First-principles data

Q: What does RPBE//r2SCAN+rVV10 give for the reaction Ta-N-H* + Si2Cl6 → Ta-N-Si(SiCl3)Cl2* + HCl (next cycle's ligand exchange; following N-H* + TaCl5 → N-TaCl4* + HCl and then N-TaCl4* + NH3 → N-TaCl3(NH2)* + HCl and then N-TaCl3(NH2)* + NH3 → N-TaCl2(NH2)2* + HCl and then N-TaCl2(NH2)2* + NH3 → N-TaCl(NH2)3* + HCl and then N-TaCl(NH2)3* + NH3 → N-Ta(NH2)4* + HCl; the grafted Ta is bonded to one NH of the surface; SiCl3 = trichlorosilyl) on β-Si₃N₄(0001) with NH₂ at 6.0 × 10¹⁴ cm⁻² and NH at 6.0 × 10¹⁴ cm⁻² (1.50 nm² supercell) (remark: not checked against measurements; other bonds change too)?
A: The reaction energy from separated reactants to separated products is 0.33 eV, the energy of the adsorbed products relative to the separated reactants, prior to desorption is -0.03 eV and the energy cost of releasing the product molecule from the surface into the gas phase is 0.36 eV.

Task: estimate the PBEsol on HSE06 geometries result for the point defect Rhᵢ in baddeleyite-type hafnium dioxide (charge 0, spin 1/2, about C1 symmetry, nucleus: Rh with 5 O at 2.11 to 2.44 Å and 2 Hf at 2.46 to 2.52 Å, part of the defect and with the most spin) (remark: this charge is never the stable one).
Answer: Voronoi atomic spin population ρ 0.696 electrons

Task: estimate the r2SCAN on HSE06 geometries result for the point defect Cu_Y in C-type yttrium(III) oxide (charge +1, spin 1/2, on the Y site with 6 O at a mean 2.28 Å, about C1 symmetry, nucleus: O with 4 Y at 2.28 to 2.37 Å, 2.7 Å from the atom with the most spin).
Answer: ¹⁷O NQCC -2.34 MHz and Voronoi atomic spin population ρ 0.143 electrons

Q: What does PBEsol on HSE06 geometries give for Cd on In's site next to Cd on In's site in zinc-blende InP in F-43m (charge -1, spin 1/2, about C2v symmetry, nucleus: Cd with 4 P at 2.54 to 2.60 Å, part of the defect, 2.6 Å from the atom with the most spin, mean of 2 alike) (remark: probably depends on the cell's size; the isotropic part lacks core polarization)?
A: The isotropic hyperfine parameter a(¹¹¹Cd) is 46.8 MHz and the anisotropic ¹¹¹Cd hyperfine coupling constant b (A∥ = a + 2b) is -12.9 MHz.

Q: What does r2SCAN give for an In atom (bonded to 6 O; 3.96 Å from the defect) at interstitial H (charge -1; as H on metal; nearest metals Ga at 1.6 Å, Ga at 1.8 Å, Ga at 2.8 Å, In at 3.0 Å and Ga at 3.2 Å) in amorphous In-Ga-Zn-O (In:Ga:Zn = 1:2:1) (remark: such values missed their lab check, which had only other elements; a learned potential made the glass; usually not the lowest form at this charge)?
A: The QCC C_Q for In-115 is -183 MHz and the quadrupole asymmetry parameter η is 0.47.

Q: What does PBEsol ΔSCF on r2SCAN geometries give for Si_Hf–W_Hf in HZO in Pc (polar orthorhombic phase, Hf and Zr in alternate (001) planes, charge +2, atom: Si with 4 O at 1.65 to 1.69 Å, part of the defect) (remark: such values missed their lab check; the frozen core may make Si's shifts 10 to 20% too large)?
A: The Si 2p core-level binding energy shift relative to substitutional Si on the Hf site in charge state 0 is 0.03 eV.

Q: What does PBEsol give for Sb migration along the hcp Ru (112̄1)[11̄00] symmetric tilt GB (remark: the same calculation in r2SCAN missed its lab check)?
A: The energy of the segregated solute minus that at its most stable site in bulk Ru is -0.59 eV.

Task: estimate the HSE06 on r2SCAN geometries result for a Zn atom (bonded to 4 O; 3.48 Å from the defect) at interstitial H (charge +1; as a hydroxyl; nearest metals Zn at 2.3 Å, Zn at 2.4 Å, Zn at 2.5 Å, Ga at 2.8 Å and Zn at 2.8 Å) in amorphous In-Ga-Zn oxide (In:Ga:Zn = 1:3:6) (remark: such values missed their lab check; a learned potential made the glass).
Answer: ⁶⁷Zn quadrupolar coupling constant C_Q 16.8 MHz

Task: estimate the HSE06 ΔSCF on r2SCAN geometries result for an O atom (neighbours Zn at 1.93 Å (which has 4 O), In at 2.14 Å (5 O), In at 2.16 Å (6 O), In at 2.47 Å (5 O); 2.23 Å from the defect) at an O vacancy holding one H (charge -1; as H on metal; the missing O was bonded to 3 In and 1 Zn; nearest metals In at 1.8 Å, In at 2.1 Å, Zn at 2.2 Å, In at 2.3 Å and Ga at 3.2 Å) in amorphous In-Ga-Zn-O (In:Ga:Zn = 2:1:1) (remark: not checked against measurements; a learned potential made the glass; it may ionize in a larger cell; metals trap two of the electrons, and in HSE06 such forms are almost never as stable as charge +1; without the cell's charged background, about 0.2 eV higher per unit of positive charge).
Answer: EB(O 1s) − ⟨EB(O 1s, defect-free film)⟩ -0.77 eV

Task: estimate the transition-state theory with Eckart tunneling on PBE0-D3(BJ)//ωB97X-D3(BJ) result for SiF₄ + GeH₃ → SiF₃ + GeH₃F (abstraction, gas phase).
Answer: base-10 logarithm of the limiting high-pressure rate constant k∞ in cm³ molecule⁻¹ s⁻¹ at 100 °C -33.9, base-10 logarithm of the limiting high-pressure rate constant k∞ in cm³ molecule⁻¹ s⁻¹ at 200 °C -29.4, base-10 logarithm of the limiting high-pressure rate constant k∞ in cm³ molecule⁻¹ s⁻¹ at 300 °C -26.4 and base-10 logarithm of the limiting high-pressure rate constant k∞ in cm³ molecule⁻¹ s⁻¹ at 400 °C -24.3

Task: estimate the LAK on r2SCAN geometries result for a Zn atom (bonded to 4 O; 3.77 Å from the defect) at interstitial H (charge +1; as a hydroxyl; nearest metals Zn at 2.5 Å, Ga at 2.5 Å, Zn at 2.5 Å, Zn at 2.6 Å and Zn at 2.7 Å) in amorphous Ga-Zn oxide (Ga:Zn = 1:5) (remark: such values missed their lab check; a learned potential made the glass).
Answer: ⁶⁷Zn quadrupolar coupling constant C_Q -16.3 MHz

Task: estimate the DD-PBE0 on r2SCAN geometries result for interstitial Ge in OH-containing a-SiO₂ at one OH group per six Si (charge state 0, averaged over the lowest-energy site in each cell) (remark: not checked against measurements; the glass is a bond-switching model).
Answer: solution energy with a gas-phase Ge atom as reference -2.31 eV

Task: estimate the r2SCAN molecular dynamics result for one impact of a neutral 50 eV Ar atom on fully CH₃-terminated Si(111) surface (normally incident, straight-line path 1.03 Å from one H at a height of 2.3 Å above the top and 1.30 Å from a second H at a height of 2.3 Å above the top, Ts = 0 K, depth positive into the host from its highest atom, negative above) (remark: one trajectory, not a mean).
Answer: kinetic energy of the projectile at t = 27.5 fs 35.67 eV, kinetic energy of the projectile at t = 32.2 fs 32.35 eV, kinetic energy of the projectile at t = 54.1 fs 26.70 eV, kinetic energy of the projectile at t = 62.1 fs 10.76 eV, kinetic energy of the projectile at t = 88.6 fs 2.51 eV and kinetic energy of the projectile at t = 187.4 fs 1.47 eV

Task: estimate the r2SCAN result for C_Si–Fᵢ in α-quartz silicon dioxide in P3₂21 (net spin moment: 1 μB for charge -2, 0 μB for charge -3) (remark: it has rearranged away from the named sites; the pair isn't bound at some charges; an unsure charge correction; the carrier changes its orbital on the way; one vibration describes it poorly; from an extrapolated curve; such barriers missed their lab check, and real ones can be far lower).
Answer: electron capture barrier from Marcus theory (initial charge state -2) 0.57 eV, Eb,p (classical, CC diagram, q = -3 before capture) 1.61 eV and hole capture barrier from Marcus theory (initial charge state -3) 0.74 eV

Q: What does CCSD(T)//ωB97X-D3(BJ) give for the gas-phase dissociative ionization e⁻ + ZnMe(SiCl3) → Zn(SiCl3)⁺ + CH3 + 2 e⁻ (remark: not checked against measurements)?
A: The thermochemical threshold at 0 K is 10.37 eV.

Task: estimate the optB88-vdW on rev-vdW-DF2 geometries result for an ordered monolayer of the carboxylic acid C12H22O2 (R-COOH → RCOO* + ½ H2, R = undec-10-enyl) on bare Rh(111) (4.02 molecules per nm², 1 per cell) (remark: not checked against measurements; noisy by about 0.05 eV).
Answer: work function Φ of the uncoated substrate 5.46 eV

Q: What does r2SCAN give for B_N–O_N in hexagonal boron nitride (at the experimental lattice parameters, charge state -1) (remark: such values missed their lab check, which had only other elements)?
A: The initial-state B 1s ΔBE referenced to the defect-free host (1 atom, distance to defect center 2.7 Å, algebraic maximum over 3 nonequivalent sites at that distance) is 0.78 eV.

Q: What does r2SCAN molecular dynamics give for one impact of a neutral 15 eV Ar atom on pristine amorphous Al₂O₃ surface (along the normal, targeting a point 0.1 Å from the highest Al, on a line 0.10 Å from Al 0.5 Å below the top and 1.69 Å from O at the top, slab at 0 K, depths under the host's highest atom (negative = above)) (remark: one trajectory, not a mean; a learned potential made the glass)?
A: The projectile depth at 1.3 fs is -3.39 angstrom, the projectile depth at 8.9 fs is -2.74 angstrom, the projectile depth at 16.6 fs is -2.09 angstrom, the projectile depth at 24.4 fs is -1.44 angstrom, the projectile depth at 31.7 fs is -0.97 angstrom and the projectile depth at 41 fs is -0.83 angstrom.

Q: What does r2SCAN on HSE06 geometries give for the point defect Os_Ga in IGZO in P2/m (Ga and Zn ordered in rows, charge 0, spin 3/2, about Cs symmetry, nucleus: O with 2 Ga at 1.87 to 2.14 Å and 2 Zn at 1.98 Å, 3.63 Å from the atom with the most spin)?
A: The ¹⁷O NQCC is -2.30 MHz and the Voronoi atomic spin population ρ is 0.018 electrons.

Task: estimate the DD-RSH-CAM result for the point defect Bi_Be in α-beryllia (remark: spin-orbit coupling matters here, and is left out; the host's gap may be too wide).
Answer: (0/-) CTL above the VBM 8.13 eV, (0/-) CTL below the CBM 3.53 eV, (-/2-) CTL above the VBM 8.99 eV, (-/2-) CTL below the CBM 2.67 eV, (2-/3-) CTL above the VBM 9.26 eV and (2-/3-) CTL below the CBM 2.40 eV

Q: What does PBEsol ΔSCF on r2SCAN+rVV10 geometries give for a Co atom (in C11H10Co2O5; bonded to 4 C, and to 3 Al of the surface) of the adsorbed product of the step CCTBA → CO* + C11H10Co2O5* (CCTBA dissociates at its Co-C bond) on bare Al(111) (coverage 0.91 per nm²) (remark: its lab check passed, but had no case like this; its calibration, in a metal, may not carry over; the product may have lower forms; less sure for a transition metal in a compound)?
A: The EB(Co 2p3/2) (EF = 0, calibrated to one experimental line) is 779.72 eV.

Task: estimate the CCSD(T)//ωB97X-D3(BJ) result for the gas-phase dissociative ionization e⁻ + IrCp(N2) → IrCp + N2⁺ + 2 e⁻ (remark: not checked against measurements).
Answer: thermochemical threshold at 0 K 17.00 eV

Q: What does ωB97M-V//ωB97X-D3(BJ) give for gas-phase protolytic ligand exchange between RuF₅ and (CH₃)₂NNH₂ forming Ru(CH₃N(CH₃)NH)F₄ and HF (remark: this method missed its lab check on activation energies)?
A: The ΔH‡ for the quartet channel at T = 298 K referenced to the isolated reactants is -154.1 kJ/mol.

Q: What does r2SCAN ΔSCF on r2SCAN+rVV10 geometries give for a C atom (bonded to H, 2 C and Co; C-C 1.40 to 1.44 Å, C-Co 2.15 Å; one of 4 alike) of intact adsorbed CoCp2 on pristine Ir(111) (adsorbed at a surface density of 0.98 × 10¹⁴ per cm²) (remark: not checked against measurements; partly dissociated, with a bond stretched by over 18%; may be in another magnetic state)?
A: The XPS chemical shift of C 1s vs. C bonded to 4 H in CH₄(g) (adsorbate-free surface work function added) is -1.12 eV, the initial-state C 1s binding energy shift (vs. C bound to 4 H in gaseous CH₄, work function of the adsorbate-free surface added) is 2.93 eV and the final-state (FS) term of the C 1s CLS (ref. C bound to 4 H in CH₄ gas, adsorbate-free surface WF added) is -4.05 eV.